DFT results

[r2SCAN with HSE06 band edges] KCuZrS3 (Cmcm), K vacancy, in the growth that favours it most: formation energy with Fermi level at valence band top (charge 0) = 0.46 eV, formation energy with Fermi level at valence band top (charge -1) = 0.47 eV
[r2SCAN+rVV10 with HSE06 band edges] stibnite Sb2S3 (Pnma), Sb vacancy, site 4c at 0.03 0.25 0.17, in the growth that favours it most (remark: further charges may be stable): formation energy with Fermi level at valence band top (charge -3) = 3.15 eV